DFT results

Q: What does r2SCAN meta-GGA give for intermetallic TiPdPtZn (space group F-43m)?
A: The states at the Fermi level is 0.67 per eV per atom.

Q: What does r2SCAN meta-GGA give for Hf3GeAs2 (space group Immm)?
A: The states at the Fermi level is 0.40 per eV per atom.

Q: What does r2SCAN meta-GGA give for LaCoBN (space group P4/nmm)?
A: The interband ε2 (3 eV) is 9.9 and the interband ε2 (5 eV) is 5.3.

Task: estimate the r2SCAN+rVV10 result for CsK2AgI4 (space group Cmcm).
Answer: mean Bader charge (Cs) 0.83 e, mean Bader charge (K) 0.82 e, mean Bader charge (Ag) 0.31 e and mean Bader charge (I) -0.70 e

Task: estimate the r2SCAN+rVV10 result for Sr2LaInO (strontium lanthanum indium oxide) (space group P4/mmm).
Answer: interband ε2 (3 eV) 7.2 and interband ε2 (5 eV) 5.0

Q: What does r2SCAN meta-GGA give for intermetallic HfMn6Ga2Sn4 (space group P6/mmm)?
A: The states at the Fermi level is 0.49 per eV per atom.

Task: estimate the r2SCAN meta-GGA result for RuZnP (ruthenium zinc phosphide) (space group Pnma).
Answer: interband ε2 (0.5 eV) 30, interband ε2 (0.75 eV) 14, interband ε2 (1 eV) 11, interband ε2 (1.25 eV) 14, interband ε2 (1.5 eV) 19 and interband ε2 (2 eV) 16

Task: estimate the r2SCAN meta-GGA result for Co2PdSe4 (cobalt palladium selenide) (space group C2/m).
Answer: unscreened plasma energy of free electrons 3.35 eV, least unscreened plasma energy over polarisations 2.29 eV, lowest plasmon 20.83 eV, plasmonic quality −ε1/ε2 at 633 nm 0.12, sunlight absorbed by an opaque piece 46 % and daylight through a 10 nm film 29 %

Task: estimate the r2SCAN meta-GGA result for BaAu6Ga (space group R-3m).
Answer: electrons per atom (filled shells, Ba 5p) 6.0, band centre from the Fermi level (filled shells, Ba 5p) -13.68 eV, electrons per atom (filled shells, Au 5d) 9.7, band centre from the Fermi level (filled shells, Au 5d) -4.31 eV, electrons per atom (filled shells, Ga 4s) 1.4 and band centre from the Fermi level (filled shells, Ga 4s) -7.06 eV

Task: estimate the r2SCAN meta-GGA result for intermetallic La6RhAg5 (space group Cmmm).
Answer: calculated band gap 0.0 eV

Q: What does r2SCAN+U give for Ag4NiF6 (silver nickel fluoride) (space group P4/mnc)?
A: The density is 6.60 g/cm³.

Task: estimate the r2SCAN meta-GGA result for intermetallic Gd3Pt2In3 (space group P-62m).
Answer: electrons per atom (filled shells, Gd 5d) 2.1, band centre from the Fermi level (filled shells, Gd 5d) -2.65 eV, electrons per atom (filled shells, Gd 4f) 7.1, band centre from the Fermi level (filled shells, Gd 4f) -5.31 eV, electrons per atom (filled shells, Pt 5d) 9.0 and band centre from the Fermi level (filled shells, Pt 5d) -3.44 eV

Task: estimate the r2SCAN meta-GGA result for AmZr2F12 (space group C2/m).
Answer: mean Bader basin volume (Am) 13.9 Å³, mean Bader basin volume (Zr) 9.5 Å³ and mean Bader basin volume (F) 13.4 Å³

Task: estimate the r2SCAN meta-GGA result for Ir-193 Mossbauer data on intermetallic Zr2TcIr (space group Fm-3m).
Answer: isomer shift against Ir metal (Ir) 1.44 mm/s and quadrupole splitting (Ir) 0.00 mm/s

Task: estimate the r2SCAN meta-GGA result for intermetallic MgZrPd6 (space group P4/mmm).
Answer: formation energy -0.7 eV per atom

Task: estimate the HSE06 hybrid DFT result for NaAlVCl6 (sodium aluminum vanadium chloride) (space group P-31c).
Answer: calculated band gap 4.3 eV

Task: estimate the r2SCAN meta-GGA result for Cd4SiS6 (space group Cc).
Answer: r2SCAN gap without the coupling 1.97 eV
Experiment gives it a band gap of 2.75 eV (monoclinic).

Task: estimate the r2SCAN meta-GGA result for CsAlPH (space group P63mc).
Answer: mean Bader charge (Cs) 0.76 e, mean Bader charge (Al) 2.17 e, mean Bader charge (P) -2.13 e and mean Bader charge (H) -0.80 e

Q: What does r2SCAN meta-GGA give for Ca2ScPt7Si3 (calcium scandium platinum silicide) (space group I-4m2)?
A: The calculated band gap with spin-orbit coupling is 0.00 eV.

Q: What does r2SCAN+rVV10 give for Ba3PI2 (space group C2/m)?
A: The states at the Fermi level is 0.41 per eV per atom.

Q: What does r2SCAN meta-GGA give for In3O3(PO4) (space group R3m)?
A: The shear modulus is 26.4 GPa, the Young's modulus is 73.8 GPa, the Poisson ratio is 0.40, the density is 5.29 g/cm³, the hydrostatic bulk modulus is 110 GPa and the universal anisotropy index is 1.7.

Task: estimate the r2SCAN+U result for Ra2CuO3 (space group Immm).
Answer: energy above hull 0.0 meV/atom, density 8.45 g/cm³ and formation energy with spin-orbit coupling -2.084 eV/atom

Q: What does r2SCAN meta-GGA give for MgNiCuGa (space group F-43m)?
A: The colour CIELAB (L*) is 67, the colour CIELAB (a*) is 9, the colour CIELAB (b*) is -20 and the colour CIELAB (C*) is 22.

Q: What does r2SCAN meta-GGA give for Mg4InGa (space group P4/mmm)?
A: The wavelength (dip in reflectance) is 710 nm and the reflectance (dip in reflectance) is 16 %.